Compound; Space group; Theory; Bulk modulus B_0 [GPa]
monoclinic Sr8BiSb3Se2; C2, No. 5; r²SCAN+rVV10; 35